Calculated properties

BaSrPt2 (No. 187) / r2SCAN / density of states at the Fermi level 0.23 per eV per atom